Simulation summary

DFT-PBEsol run on Sc₆PtAl₂ (No. 189) finished: second-order elastic constant C33 = 94.40 GPa, second-order elastic constant C44 = 46.11 GPa, Voigt-Reuss-Hill Poisson ratio ν_VRH = 0.284, longitudinal wave speed cL in a polycrystal = 5.245 km/s, polycrystalline shear wave velocity = 2.880 km/s, Debye temperature ΘD from the average sound velocity = 347.3 K
DFT-PBEsol run on RbLi₂YCl₆ (No. 148) finished: second-order elastic constant C33 = 24.14 GPa, second-order elastic constant C44 = 5.42 GPa, Voigt-Reuss-Hill Poisson ratio ν_VRH = 0.281, longitudinal wave speed cL in a polycrystal = 3.362 km/s, polycrystalline shear wave velocity = 1.854 km/s, Debye temperature ΘD from the average sound velocity = 201.6 K
DFT-r2SCAN run on FeMn₄ (No. 87) (remark: not the ground state; doubtful) finished: second-order elastic constant C33 = 424.2 GPa, second-order elastic constant C44 = 202.3 GPa, Voigt-Reuss-Hill Poisson ratio ν_VRH = 0.300, longitudinal wave speed cL in a polycrystal = 7.531 km/s, polycrystalline shear wave velocity = 4.028 km/s, Debye temperature ΘD from the average sound velocity = 614.8 K
DFT-PBEsol run on Sc₂WB₆ (No. 191) finished: second-order elastic constant C33 = 424.7 GPa, second-order elastic constant C44 = 257.4 GPa, Voigt-Reuss-Hill Poisson ratio ν_VRH = 0.134, longitudinal wave speed cL in a polycrystal = 9.163 km/s, polycrystalline shear wave velocity = 5.956 km/s, Debye temperature ΘD from the average sound velocity = 931.2 K
LC-ωPBE run on NaAlMo₂O₈ (No. 164) finished: second-order elastic constant C33 = 48.86 GPa, second-order elastic constant C44 = 27.75 GPa, Voigt-Reuss-Hill Poisson ratio ν_VRH = 0.236, longitudinal wave speed cL in a polycrystal = 5.265 km/s, polycrystalline shear wave velocity = 3.094 km/s, Debye temperature ΘD from the average sound velocity = 423.2 K
DFT-PBEsol run on TiTa3Nb2N6 (R32) finished: second-order elastic constant C33 = 675.4 GPa, second-order elastic constant C44 = 200.9 GPa, Voigt-Reuss-Hill Poisson ratio ν_VRH = 0.242, longitudinal wave speed cL in a polycrystal = 7.350 km/s, polycrystalline shear wave velocity = 4.288 km/s, Debye temperature ΘD from the average sound velocity = 651.7 K
DFT-PBEsol run on Ti₄CdC₂P (No. 187) finished: second-order elastic constant C33 = 262.2 GPa, second-order elastic constant C44 = 63.57 GPa, Voigt-Reuss-Hill Poisson ratio ν_VRH = 0.279, longitudinal wave speed cL in a polycrystal = 6.722 km/s, polycrystalline shear wave velocity = 3.721 km/s, Debye temperature ΘD from the average sound velocity = 519.4 K
DFT-PBEsol run on Ti3Co2Ga3 (P-62m) finished: second-order elastic constant C33 = 215.5 GPa, second-order elastic constant C44 = 95.56 GPa, Voigt-Reuss-Hill Poisson ratio ν_VRH = 0.277, longitudinal wave speed cL in a polycrystal = 6.081 km/s, polycrystalline shear wave velocity = 3.378 km/s, Debye temperature ΘD from the average sound velocity = 465.5 K
DFT-PBEsol run on TiRhP (No. 189) finished: second-order elastic constant C33 = 325.3 GPa, second-order elastic constant C44 = 112.2 GPa, Voigt-Reuss-Hill Poisson ratio ν_VRH = 0.295, longitudinal wave speed cL in a polycrystal = 7.018 km/s, polycrystalline shear wave velocity = 3.787 km/s, Debye temperature ΘD from the average sound velocity = 528.8 K
GAM run on CaZn₂In (No. 123) finished: second-order elastic constant C33 = 52.79 GPa, second-order elastic constant C44 = 44.54 GPa, Voigt-Reuss-Hill Poisson ratio ν_VRH = 0.209, longitudinal wave speed cL in a polycrystal = 3.799 km/s, polycrystalline shear wave velocity = 2.304 km/s, Debye temperature ΘD from the average sound velocity = 267.2 K
DFT-PBEsol run on KPbIrH₆ (No. 156) finished: second-order elastic constant C33 = 18.59 GPa, second-order elastic constant C44 = 4.28 GPa, Voigt-Reuss-Hill Poisson ratio ν_VRH = 0.286, longitudinal wave speed cL in a polycrystal = 2.207 km/s, polycrystalline shear wave velocity = 1.208 km/s, Debye temperature ΘD from the average sound velocity = 171.3 K
DFT-PBEsol run on Ag₂CuSbSe₄ (No. 121) finished: second-order elastic constant C33 = 75.45 GPa, second-order elastic constant C44 = 20.99 GPa, Voigt-Reuss-Hill Poisson ratio ν_VRH = 0.392, longitudinal wave speed cL in a polycrystal = 3.619 km/s, polycrystalline shear wave velocity = 1.523 km/s, Debye temperature ΘD from the average sound velocity = 175.3 K
DFT-HSE06 run on SrInN (P4/nmm) finished: second-order elastic constant C33 = 157.4 GPa, second-order elastic constant C44 = 44.67 GPa, Voigt-Reuss-Hill Poisson ratio ν_VRH = 0.257, longitudinal wave speed cL in a polycrystal = 4.431 km/s, polycrystalline shear wave velocity = 2.533 km/s, Debye temperature ΘD from the average sound velocity = 304.6 K
DFT-PBEsol run on Sr₂CaLaIr (No. 123) finished: second-order elastic constant C33 = 97.95 GPa, second-order elastic constant C44 = 15.78 GPa, direction-averaged Drude plasma frequency = 2.862 eV, ab-plane unscreened plasma frequency = 2.925 eV, intraband plasma frequency ωp (E ∥ c) = 2.732 eV, orientationally averaged ρλ figure of merit = 25.43 10⁻¹⁶ Ω m²
DFT-PBEsol run on VTi₂SiC₄ (No. 156) finished: second-order elastic constant C33 = 254.8 GPa, second-order elastic constant C44 = 48.78 GPa, Voigt-Reuss-Hill Poisson ratio ν_VRH = 0.355, longitudinal wave speed cL in a polycrystal = 8.317 km/s, polycrystalline shear wave velocity = 3.945 km/s, Debye temperature ΘD from the average sound velocity = 581.3 K
DFT-PBEsol run on Nb₃W₂ (No. 139) finished: second-order elastic constant C33 = 365.2 GPa, second-order elastic constant C44 = 55.77 GPa, Voigt-Reuss-Hill Poisson ratio ν_VRH = 0.361, longitudinal wave speed cL in a polycrystal = 5.044 km/s, polycrystalline shear wave velocity = 2.350 km/s, Debye temperature ΘD from the average sound velocity = 308.4 K
DFT (LDA) run on Ca₂MnI₆ (No. 162) finished: second-order elastic constant C33 = 28.11 GPa, second-order elastic constant C44 = 7.41 GPa, Voigt-Reuss-Hill Poisson ratio ν_VRH = 0.280
DFT-PBEsol run on Ti3Fe2Zn (P4/mmm) finished: second-order elastic constant C33 = 229.9 GPa, second-order elastic constant C44 = 74.72 GPa, Voigt-Reuss-Hill Poisson ratio ν_VRH = 0.305, longitudinal wave speed cL in a polycrystal = 6.431 km/s, polycrystalline shear wave velocity = 3.408 km/s, Debye temperature ΘD from the average sound velocity = 479.4 K
DFT-PBEsol run on PdAuCuSn₂ (No. 156) finished: second-order elastic constant C33 = 213.9 GPa, second-order elastic constant C44 = 18.63 GPa, Voigt-Reuss-Hill Poisson ratio ν_VRH = 0.411, longitudinal wave speed cL in a polycrystal = 3.599 km/s, polycrystalline shear wave velocity = 1.400 km/s, Debye temperature ΘD from the average sound velocity = 177.7 K
DFT-r2SCAN run on BaCu₂P₂ (No. 139) finished: second-order elastic constant C33 = 79.52 GPa, second-order elastic constant C44 = 47.00 GPa, Voigt-Reuss-Hill Poisson ratio ν_VRH = 0.278, longitudinal wave speed cL in a polycrystal = 4.631 km/s, polycrystalline shear wave velocity = 2.567 km/s, Debye temperature ΘD from the average sound velocity = 317.6 K
DFT-PBEsol run on SrMgAu₂Si₂ (No. 164) finished: second-order elastic constant C33 = 87.64 GPa, second-order elastic constant C44 = 33.83 GPa, Voigt-Reuss-Hill Poisson ratio ν_VRH = 0.283, longitudinal wave speed cL in a polycrystal = 4.145 km/s, polycrystalline shear wave velocity = 2.280 km/s, Debye temperature ΘD from the average sound velocity = 279.6 K
DFT-PBEsol run on TaNbN (No. 157) finished: second-order elastic constant C33 = 472.0 GPa, second-order elastic constant C44 = 162.8 GPa, Voigt-Reuss-Hill Poisson ratio ν_VRH = 0.285, longitudinal wave speed cL in a polycrystal = 6.321 km/s, polycrystalline shear wave velocity = 3.466 km/s, Debye temperature ΘD from the average sound velocity = 487.4 K
DFT-PBEsol run on MgBe₃Se₄ (No. 186) finished: second-order elastic constant C33 = 136.3 GPa, second-order elastic constant C44 = 30.31 GPa, highest Gamma-point phonon wavenumber of the calculated cell = 531.0 1/cm, energy relative to the composition-weighted average of MgSe and BeSe in their P63mc forms = 51.49 meV per atom, Voigt-Reuss-Hill Poisson ratio ν_VRH = 0.289, longitudinal wave speed cL in a polycrystal = 5.340 km/s
DFT-r2SCAN run on CoMn₈ (No. 139) (remark: not the ground state; doubtful) finished: second-order elastic constant C33 = 406.1 GPa, second-order elastic constant C44 = 190.7 GPa, Voigt-Reuss-Hill Poisson ratio ν_VRH = 0.314, longitudinal wave speed cL in a polycrystal = 7.378 km/s, polycrystalline shear wave velocity = 3.839 km/s, Debye temperature ΘD from the average sound velocity = 586.3 K